First-principles data

At the ωB97M-V without VV10//ωB97X-D3(BJ) level, gaseous GaH2 (name: gallium dihydride) (remark: not checked against measurements) shows a mean static electronic polarizability of 5.87 Å³.
At the ωB97M-V without VV10//ωB97X-D3(BJ) level, gaseous SiBr(NMe2) (name: bromo(dimethylamido)silicon) (remark: not checked against measurements) shows a mean static electronic polarizability of 13.1 Å³.
At the ωB97M-V without VV10//ωB97X-D3(BJ) level, gaseous Al(OMe) (name: methoxoaluminium) (remark: not checked against measurements) shows a mean static electronic polarizability of 8.58 Å³.
According to ωB97M-V without VV10//ωB97X-D3(BJ), gaseous Ru(PH3) (name: (phosphine)ruthenium) (remark: not checked against measurements; a species has a lower, rearranged form) has a mean static electronic polarizability of 12.3 Å³.